Computed values

initially clean Cu(111) surface with H at a coverage of 13.7 × 10¹⁴ cm⁻², recoil ejection of H from the surface, kick along the outward normal to the H atom, which has 3 H-Cu bonds to the surface and is outermost, 0.66 nm² cell at 0 K by r²SCAN molecular dynamics (remark: this method missed its lab check on differences between elements' cohesive energies; from the kinematics of one elastic head-on hit from behind, so not a sputtering threshold) → min. He ion impact energy for threshold recoil 4.19 eV, min. Ne ion impact energy for threshold recoil 14.9 eV, min. Ar ion impact energy for threshold recoil 28.0 eV, min. Kr ion impact energy for threshold recoil 57.3 eV, min. Xe ion impact energy for threshold recoil 89.0 eV, electron energy at which the maximum energy transfer T_max equals the threshold recoil energy 1.24 keV